Simulation summary

DFT-r2SCAN predicts that a freestanding nanowire (growth direction [2-1-10], diameter 0.56 nm) of trigonal Cu2Al3 (space group P-3m1) (modeled as a periodic Al4Cu3 cell of 7 atoms) (remark: not checked against measurements) has an energy per atom relative to the bulk crystal at 0 K (excess atoms referenced to Cu metal) of 0.942 eV atom⁻¹ and an excess energy per unit nominal surface area at 0 K with metallic copper as the reference for surplus atoms of 1.46 J/m^2.